Calculated properties

α-GeSe [Pnma], +1.5% uniaxial strain along [010] | r2SCAN+rVV10 | strain energy 0.987 meV/atom | uniaxial stress (tension positive) 0.868 GPa
AlB2-type BaGa2 [P6/mmm] | DFT-PBEsol | atomic volume 27.8 A^3/atom
XA-type Fe2CoSi, +3% biaxial strain in (001), no Poisson relaxation | DFT-PBEsol | mean distance to the closest neighbouring atom 2.444 Å | minimum distance from Co to its nearest neighbors 2.444 Å | longest Co–neighbour distance in the first coordination sphere 2.444 Å
HgMg2S2Te [P3m1] | PET-OMAD-S (machine-learned potential) | ΔE_f -0.85 eV per atom
SiH4 [I-43m], biaxially strained by -0.8% in the (111) plane | HSE06+D3 (remark: doubtful) | hole effective mass (harmonic mean over directions) 1.396 m_0
GaAl3BN5 [R3m] | PET-OMAD-S (machine-learned potential) | K_0 209 GPa
ZrCuGa [P63/mmc] | OFR2 | electronic density of states near the Fermi level (within about 0.2 eV) 0.764 states/eV per atom
W2SeTe3 [Pm], biaxially strained by +1.5% in the (001) plane | r2SCAN+D3(BJ) | atomic volume 25.6 A^3/atom
CoCl3 [P-31m] | AK13 | median optical transition energy 4.053 eV
Mg3MoN3 [Cmcm], +1.6% biaxial strain in the (001) plane | r2SCAN-L | calculated energy band gap 0.00 eV
LiIrSn2O6 [R3] | vdW-DF3-opt1 | atomic volume 11.4 A^3/atom
ScInS2 [P63/mmc], biaxially strained by -1% in the (10-10) plane | DFT-HSE06 | unit-cell parameter c 14.79 Å | theoretical density 4.172 g/cm3 | mean distance to the closest neighbouring atom 2.715 Å | minimum distance from In to its nearest neighbors 3.123 Å | longest In–neighbour distance in the first coordination sphere 3.143 Å | strain component in the direction normal to (10-10) 0.596 %